DFT results

| crystal | system | theory | remark | result |
|---|---|---|---|---|
| amorphous ternary oxide containing indium and zinc in a mole ratio of 2 to 1 | In atom (bonded to 5 O; 2.48 Å from the defect) at an O vacancy (charge +2; the missing O was bonded to 3 In and 1 Zn; nearest metals In at 2.3 Å, In at 2.5 Å, In at 2.6 Å, In at 2.8 Å and Zn at 2.9 Å) | r²SCAN | not checked against measurements; a learned potential made the glass; includes a lasting rearrangement of the glass; without the cell's charged background, about 0.2 eV higher per unit of positive charge; with the core hole its sign may differ | initial-state In 1s core-level shift (CLS) from the mean In binding energy in the defect-free film -0.08 eV; In 1s BE shift (initial state only, same atom, defective minus pristine) -0.33 eV |
| amorphous In-Ga oxide (In:Ga = 1:2) | In atom (neighbours O at 2.09, 2.10, 2.14, 2.18, 2.26 and 2.36 Å; nearest metal Ga at 2.92 Å), defect-free, quenched sample 8 | r²SCAN | not checked against measurements; a learned potential made the glass | initial-state In 1s core-level shift (CLS) from the mean In binding energy in the defect-free film -0.36 eV |
| amorphous InGaZnO_x (In/Ga/Zn molar ratio 2/1/3) | In atom (with a share of the trapped electrons; neighbours O at 2.17, 2.21 and 2.23 Å; nearest metal Zn at 2.85 Å; 1.56 Å from the defect) at an O vacancy holding one H (charge -1; as H on metal; the missing O was bonded to 1 In and 3 Zn; nearest metals In at 1.6 Å, Zn at 2.0 Å, Zn at 2.0 Å, Zn at 2.2 Å and Zn at 3.1 Å) | r²SCAN | not checked against measurements; a learned potential made the glass; it may ionize in a larger cell; metals trap two of the electrons, and in HSE06 such forms are almost never as stable as charge +1; without the cell's charged background, about 0.2 eV higher per unit of positive charge; with the core hole its sign may differ | initial-state In 1s core-level shift (CLS) from the mean In binding energy in the defect-free film 0.43 eV; In 1s BE shift (initial state only, same atom, defective minus pristine) 0.34 eV |
| amorphous InGaZnO_x (In/Ga/Zn molar ratio 2/1/2) | In atom (bonded to 4 O; to 5 O without the defect; 2.61 Å from the defect) at an O vacancy (charge +2; the missing O was bonded to 1 In, 1 Ga and 1 Zn; nearest metals Ga at 1.9 Å, Zn at 2.0 Å, In at 2.6 Å, Ga at 3.3 Å and Ga at 3.3 Å) | r²SCAN | not checked against measurements; a learned potential made the glass; includes a lasting rearrangement of the glass; without the cell's charged background, about 0.2 eV higher per unit of positive charge; with the core hole its sign may differ | initial-state In 1s core-level shift (CLS) from the mean In binding energy in the defect-free film 0.37 eV; In 1s BE shift (initial state only, same atom, defective minus pristine) 0.40 eV |
| amorphous In-Ga-Zn oxide (In:Ga:Zn = 3:2:1) | In atom (bonded to 5 O; 3.88 Å from the defect) at an O vacancy holding one H (charge -1; as H on metal; the missing O was bonded to 2 In and 2 Ga; nearest metals Ga at 1.6 Å, In at 2.1 Å, Ga at 2.2 Å, In at 2.8 Å and Zn at 3.4 Å) | r²SCAN | not checked against measurements; a learned potential made the glass; it may ionize in a larger cell; metals trap two of the electrons, and in HSE06 such forms are almost never as stable as charge +1; without the cell's charged background, about 0.2 eV higher per unit of positive charge; with the core hole its sign may differ | initial-state In 1s core-level shift (CLS) from the mean In binding energy in the defect-free film -0.24 eV; In 1s BE shift (initial state only, same atom, defective minus pristine) -0.10 eV |
| amorphous ternary oxide containing indium and zinc in a mole ratio of 5 to 1 | In atom (bonded to 6 O; 3.99 Å from the defect) at an O vacancy holding one H (charge -1; as H on metal; the missing O was bonded to 3 In; nearest metals In at 1.9 Å, In at 2.0 Å, In at 3.4 Å, In at 3.5 Å and Zn at 3.5 Å) | r²SCAN | not checked against measurements; a learned potential made the glass; it may ionize in a larger cell; metals trap two of the electrons, and in HSE06 such forms are almost never as stable as charge +1; without the cell's charged background, about 0.2 eV higher per unit of positive charge; with the core hole its sign may differ | initial-state In 1s core-level shift (CLS) from the mean In binding energy in the defect-free film -0.44 eV; In 1s BE shift (initial state only, same atom, defective minus pristine) -0.18 eV |
| amorphous ternary oxide containing indium and gallium in a mole ratio of 3 to 1 | In atom (bonded to 6 O; 3.94 Å from the defect) at an O vacancy (charge 0; the missing O was bonded to 3 In and 1 Ga; nearest metals In at 1.5 Å, In at 2.4 Å, Ga at 2.5 Å, In at 2.6 Å and In at 2.8 Å) | r²SCAN | not checked against measurements; a learned potential made the glass; it may ionize in a larger cell; includes a lasting rearrangement of the glass; with the core hole its sign may differ | initial-state In 1s core-level shift (CLS) from the mean In binding energy in the defect-free film 0.10 eV; In 1s BE shift (initial state only, same atom, defective minus pristine) -0.10 eV |
| amorphous InGaZnO_x (In/Ga/Zn molar ratio 3/1/1) | In atom (bonded to 5 O and 1 H; to 5 O without the defect; 2.11 Å from the defect) at interstitial H (charge -1; as H on metal; nearest metals Zn at 1.9 Å, In at 1.9 Å, In at 2.1 Å, In at 3.1 Å and In at 3.2 Å) | r²SCAN | not checked against measurements; a learned potential made the glass; usually not the lowest form at this charge; includes a lasting rearrangement of the glass; without the cell's charged background, about 0.2 eV higher per unit of positive charge; with the core hole its sign may differ | initial-state In 1s core-level shift (CLS) from the mean In binding energy in the defect-free film 0.08 eV; In 1s BE shift (initial state only, same atom, defective minus pristine) 0.13 eV |
| amorphous ternary oxide containing indium and gallium in a mole ratio of 2 to 1 | In atom (bonded to 6 O; to 5 O without the defect; 3.80 Å from the defect) at an O vacancy holding one H (charge +1; as H on metal; the missing O was bonded to 2 In and 2 Ga; nearest metals In at 1.9 Å, Ga at 2.0 Å, In at 2.1 Å, Ga at 2.9 Å and Ga at 3.6 Å) | r²SCAN | not checked against measurements; a learned potential made the glass; includes a lasting rearrangement of the glass; without the cell's charged background, about 0.2 eV higher per unit of positive charge; with the core hole its sign may differ | initial-state In 1s core-level shift (CLS) from the mean In binding energy in the defect-free film -0.65 eV; In 1s BE shift (initial state only, same atom, defective minus pristine) -0.48 eV |